Simulation summary

formula; symmetry; case; theory; remark; result; expt.
K2Ta2SeS3; P3m1; -; SCAN+rVV10; -; hole conductivity effective mass (directional harmonic mean) 0.483 m_e; -
monoclinic C2 Ge1 Si2 Sn5; Cm, no. 8; -; HSE06; -; formation energy per atom 0.5 eV atom⁻¹; -
rhombohedral La2GaAl intermetallic; R3m, no. 160; -; HSE06+D3(BJ); -; lowest zone-center optical phonon frequency (negative if imaginary) 97.03 cm⁻¹; -
YHfZn2; P4/mmm; -; SevenNet-0 (machine-learned potential); -; B0 85 GPa; -
rhombohedral Ti2Nb3 intermetallic; R-3m, no. 166; -; LDA; -; average volume per atom 17 Å³/atom; -
orthorhombic scandium oxide; Immm, no. 71; -; optB86b-vdW+U; -; calculated smallest valence-to-conduction band gap at the same k-point 3.329 eV; Sc2O3 (Ia-3): band gap 5.7 eV
tetragonal CaLa2SnC (calcium lanthanum tin carbide); P4/mmm, no. 123; -; r2SCAN; -; "density of states N(E) averaged over approximately EF ± 0.4 eV 0.274 states/eV per atom; maximum zone-centre vibrational frequency of the computational cell 426.6 cm⁻¹"; -
rhombohedral ScAlN2 (scandium aluminum nitride); R3m, no. 160; -; PET-OMAD-S (machine-learned potential); -; B0 163 GPa; -
cubic Ba3MgO (barium magnesium oxide); Pm-3m, no. 221; -; SevenNet-l3i5 (machine-learned potential); -; formation energy per atom -1.1 eV atom⁻¹; -
rhombohedral Hf2V3Mn intermetallic; R-3m, no. 166; -; PET-OMat-S (machine-learned potential); -; "elastic stiffness coefficient c44 41.41 GPa; Voigt-Reuss-Hill Poisson ratio ν_VRH 0.367; longitudinal acoustic velocity (polycrystalline average) 4.641 km s⁻¹; aggregate shear-wave velocity VS 2.128 km s⁻¹; Debye temperature from elastic constants 285.0 K"; -
tetragonal CuZn2GaTe4 (copper zinc gallium telluride); I-42m, no. 121; under biaxial strain of +0.8% in the (100) plane; Hartree-Fock; without LO-TO splitting; highest optical phonon frequency at Γ 205 cm⁻¹; -
orthorhombic Ac1 Br2 I1; Cmcm, no. 63; uniaxial strain ∥ [010]: +2%; PBE0; -; calculated band gap 4.5 eV; -
hexagonal TaMo2AlB8 (tantalum molybdenum aluminum boride); P6/mmm, no. 191; -; AM05; -; density of states N(E) averaged over approximately EF ± 0.4 eV 0.316 states/eV per atom; -
orthorhombic AlSn3Cu2 intermetallic; Fmm2, no. 42; -; LDA; -; density of states N(E) averaged over approximately EF ± 0.2 eV 0.351 states/eV per atom; -
CaRhNiSn2; I-4m2; -; HSE06; -; average volume per atom 21 Å³/atom; -
monoclinic WMo intermetallic; C2/m, no. 12; -; TASK; -; density of states N(E) averaged over approximately EF ± 0.2 eV 0.446 states/eV per atom; -